Calculated properties

r²SCAN+D3(BJ)-ATM predicts that monoclinic GaAl$_{2}$Li$_{3}$S$_{6}$ [C2, monoclinic] (remark: doubtful: it includes the strain energy of another functional's geometry) has a mixing energy relative to LiAlS$_{2}$ and LiGaS$_{2}$ in the P$\bar{4}$m2 structure of 1.615 meV atom⁻¹.
DFT-PBE predicts that the (110) surface plane of 3C-AlN (film 10.9 angstroms in thickness) has an E$_{surf}$ of 2.22 J/m2.
DFT (LDA) gives the (110) surface plane of tetragonal CuNiTi [I4mm, tetragonal] (film 8.7 angstroms in thickness) a calculated VBM–CBM gap of 0.00 eV.
PET-OMAD-S (machine-learned potential) predicts that rhombohedral SnIn$_{3}$Pt$_{2}$ [R3m, rhombohedral] has a ΔE$_{f}$ of -0.49 eV per atom.
PET-OMat-S (machine-learned potential) gives a neutral Al-on-Sb antisite (site 5 of 5) in In2Al3Sb5 [Cm] (30-atom cell, from the pure elements) an E$_{form}$ of 2.01 eV.
DFT (LDA) gives monoclinic SbBr$_{3}$ [C2/m, monoclinic] a calculated VBM–CBM gap of 2.07 eV.
WC predicts that the (100) surface of CuSeS [Pca21] (6.0 Å film) has an E$_{vac}$ − E$_{F}$ of 5.42 eV.
DFT-PBEsol predicts that MnFe4B2Si [I4/mcm] has a lattice parameter a of 5.491 angstrom, a cell length c of 10.13 angstrom, a crystallographic density D$_{x}$ of 7.134 g/cm3, a mean NN distance of 2.093 angstrom and an average distance from Mn to its 4 nearest neighbors of 2.185 angstrom.
WC predicts that the (110) surface plane of monoclinic TaTiSi$_{4}$ [C2/m, monoclinic] (film 6.9 angstroms in thickness) has an E$_{vac}$ − E$_{F}$ of 3.47 eV.
revPBE gives a neutral oxygen-site vacancy in zinc-blende CdO (32-atom host supercell, O-rich regime) (remark: doubtful: it includes the strain energy of another functional's geometry) an E$_{form}$ of 1.82 eV.
DFT-r2SCAN predicts that a neutral tantalum-site vacancy in hexagonal SnTaS$_{2}$ [P6$_{3}$/mmc, hexagonal] (32-site supercell) has a mean radial displacement of the defect's first coordination shell (positive outward) of -0.004 angstrom and a maximum host-atom displacement of 0.118 angstrom.
SevenNet-l3i5 (machine-learned potential) gives a sheet of Mg4I3Br5 (remark: doubtful: the cell and its end members may not have kept one structure) an enthalpy of mixing from the two-dimensional end members MgI$_{2}$ and MgBr$_{2}$ of the same structure type of 13.40 meV atom⁻¹.
DFT-PBE predicts that the (11$\bar{2}$0) surface plane of trigonal CuLiCl$_{2}$ [P3m1, trigonal] (film 5.8 angstroms in thickness) has a calculated VBM–CBM gap of 2.45 eV.
PBE+rVV10L predicts that the (010) surface plane of orthorhombic PtIrO$_{4}$ [Cmmm, orthorhombic] (film 12.9 angstroms in thickness) has an electronic density of states near the Fermi level (within about 0.2 eV) of 0.601 states/eV per atom.
HSE06@PBE predicts that orthorhombic Cd$_{3}$SSe$_{2}$ [Imm2, orthorhombic] has a calculated VBM–CBM gap of 1.49 eV.
DFT-PBEsol gives the (010) surface plane of monoclinic Co$_{2}$AgLiO$_{4}$ [C2/m, monoclinic] (film 4.3 angstroms in thickness) an E$_{surf}$ of 1.47 J/m2.
DFT-HSE06 predicts that Zn2GeSiN4 [Pc] has a calculated VBM–CBM gap of 3.86 eV.
DFT (LDA) gives monoclinic SnC$_{3}$O$_{8}$ [C2, monoclinic] a calculated max. energy gap near E$_{F}$ of 2.819 eV and a calculated energy of the lowest unoccupied state relative to the highest occupied state of 2.819 eV.
PET-OMat-S (machine-learned potential) predicts that the (010) surface of PdNiGe2 [Pmc21] (12.0 Å film) has an E$_{surf}$ of 1.25 J/m2.
DFT-PBEsol predicts that a vanadium atom occupying a zirconium lattice site in rhombohedral WZrC$_{2}$ [R$\bar{3}$m, rhombohedral] (site fraction 1/7) has an electronic density of states near the Fermi level (within about 0.4 eV) of 0.357 states/eV per atom.
DFT (LDA) gives Pd4Te3SeS4 [P1] (remark: doubtful: the gap is so narrow that the bands may be inverted) an average electron effective mass of 0.45 mₑ.
PBE+D3(BJ) gives cubic ordered Al$_{0.75}$In$_{0.25}$P [P$\bar{4}$3m, cubic] (remark: doubtful: it includes the strain energy of another functional's geometry) a mixing energy relative to AlP and InP in the F$\bar{4}$3m structure of 10.96 meV atom⁻¹.
DFT-r2SCAN gives a copper atom occupying a zinc lattice site in α-PbO2-type ZnF$_{2}$ (x_Cu = 12.5%) a total magnetic moment per cell of 1 μ_B and a maximum atom-resolved spin moment of 0.790 μ_B.
MACE-MPA-0+D3(BJ) (machine-learned potential) gives Ba2Sr2HfZr3O12 [P-1] a G$_{H}$ of 82.23 GPa, an isotropic Young's modulus in the Voigt–Reuss–Hill (VRH) scheme of 209.1 GPa, a highest Gamma-point phonon wavenumber of the calculated cell of 768.5 cm^-1, a mixing energy relative to BaSrHf$_{2}$O$_{6}$ and BaSrZr$_{2}$O$_{6}$ in the Cmcm structure of 0.736 meV atom⁻¹, a ν (Hill average) of 0.272 and a polycrystalline P-wave velocity of 6.479 km/s.
DFT-PBE predicts that the (100) surface of InGaAl2N4 [I-4] (6.9 Å film) has a conduction band minimum below the vacuum level of 4.56 eV.
DFT-PBE gives the (110) surface plane of cubic MoC [F$\bar{4}$3m, cubic] (film 9.9 angstroms in thickness) an electronic density of states near the Fermi level (within about 0.2 eV) of 0.586 states/eV per atom.
DFT-PBE predicts that the (110) surface of TaNiSi [F-43m] (6.0 Å film) has an E$_{vac}$ − E$_{F}$ of 4.67 eV.
DFT-PBE gives the (100) surface plane of orthorhombic ordered Ga$_{0.8}$Al$_{0.2}$Sb [Imm2, orthorhombic] (film 6.6 angstroms in thickness) an E$_{surf}$ of 0.50 J/m2.
DFT-r2SCAN predicts that the (010) surface plane of monoclinic ordered Al$_{0.75}$In$_{0.25}$N [Cm, monoclinic] (film 8.0 angstroms in thickness) has a VBM depth below vacuum of 5.54 eV.
PBEsol+D3(BJ) gives ZnK4P2 [R-3m] a ΔE$_{f}$ of -0.38 eV per atom.
DFT-r2SCAN predicts that N substituting for O (site 4 of 4) in HfZrO4 [P21/m] (12.5% N) has a calculated max. energy gap near E$_{F}$ of 2.340 eV and a calculated energy of the lowest unoccupied state relative to the highest occupied state of 1.016 eV.
RPBE predicts that the (10$\bar{1}$0) surface plane of ω-Ti (film 5.1 angstroms in thickness) has an E$_{vac}$ − E$_{F}$ of 3.71 eV. Measurements on Ti (P63/mmc) find a work function of 4.09 eV (thermionic emission).